Crystal & Method & Remark & Result \\
\hline
N occupying the oxygen site in a-InGaZnO$_4$ & HISS & a learned potential made the glass; not checked against measurements, and a related check on crystals missed; a single hole may be bound too weakly & site-to-site standard deviation of the +1/0 thermodynamic transition level 0.43 eV; site-to-site standard deviation of the 0/-1 thermodynamic transition level 0.34 eV; standard deviation over sites of the (+1/0) transition level above the valence band maximum 0.45 eV; standard deviation over sites of the (0/-1) transition level above the valence band maximum 0.35 eV \\
N on O's site in amorphous In2O3 & DD-PBE0 & a learned potential made the glass; not checked against measurements, and a related check on crystals missed & site-to-site standard deviation of the +1/-1 thermodynamic transition level 0.24 eV; standard deviation over sites of the (+1/-1) transition level above the valence band maximum 0.27 eV \\
interstitial O in amorphous In-Ga-Zn oxide (In:Ga:Zn = 3:1:1) & HISS & a learned potential made the glass; not checked against measurements, and a related check on crystals missed & site-to-site standard deviation of the 0/-2 thermodynamic transition level 0.30 eV; standard deviation over sites of the (0/-2) transition level above the valence band maximum 0.29 eV \\
V_O defect in amorphous Ga-Zn oxide, Ga/Zn = 5/1 & HSE06 & a learned potential made the glass; not checked against measurements; the RPA puts such levels lower in energy & site-to-site standard deviation of the +2/0 thermodynamic transition level 0.30 eV; σ[ε(+2/0)] over sites, any downhill hops included for each charge state 0.31 eV; σ of ε(+2/0) over sites, both charges on the same site 0.29 eV \\